First-principles data

Crystal; Symmetry; System; Method; Remark; Relative energy E_rel (reference: R-3m ordering) [meV atom⁻¹]
ordered Zr0.25Ti0.75S2; No. 10; -; r²SCAN+D3(BJ); -; 2.727
copper indium selenide; No. 12; P2/m-ordered, unlike-pair fraction 50%; RPA@r²SCAN; doubtful: it includes the strain energy of another functional's geometry; 8.458
Sc2AsSb; R-3m; P2/m order with 50% unlike pairs; optPBE-vdW; doubtful: it includes the strain energy of another functional's geometry; 0.006
Sr2BiI; No. 166; P2/m-ordered, unlike-pair fraction 50%; r2SCAN; -; 0.000
AISe; No. 227; -; r2SCAN; -; 1.592
LaTlS2; No. 166; P2/m-ordered, unlike-pair fraction 50%; RPA@r²SCAN; -; 0.123
Ba2Ir3Pt; No. 12; -; r2SCAN; doubtful; 0.717
Ba2PdS; No. 123; -; HSE06; -; -10.31
La4AgZn2Al; No. 5; -; HSE12s; doubtful: it includes the strain energy of another functional's geometry; -1.609
Sb2AsTe; No. 12; P2/m-ordered, unlike-pair fraction 50%; PET-MAD-S 1.6 (machine-learned potential); doubtful: a label or description may not fit the structure that was computed; -0.301
ordered Sn0.5Ge0.5Se; No. 123; -; PBEsol; -; 28.62
ordered NaBr0.5I0.5; No. 166; P2/m-ordered, unlike-pair fraction 50%; WC; doubtful: it includes the strain energy of another functional's geometry; 0.005